Calculated properties

[rev-vdW-DF2] HCHO(ads) on CH₂CHCHCH₂-precovered Ru(0001) with a CH₂CHCHCH₂ areal density of 2.0 × 10^14 cm⁻², surface cell area 1.02 nm²: shortest bond from adsorbate C to surface Ru = 2.18 Å, shortest bond from adsorbate H to surface Ru = 1.89 Å, shortest bond from adsorbate O to surface Ru = 2.05 Å, longest C-H bond length within the adsorbate = 1.20 Å, C-O bond length within the adsorbate = 1.36 Å
[rev-vdW-DF2] CHCCHCHCHC on Al/Ru-terminated RuAl(110): shortest bond from adsorbate C to surface Ru = 1.95 Å, shortest bond from adsorbate C to surface Al = 2.10 Å, longest C-C bond length within the adsorbate = 1.44 Å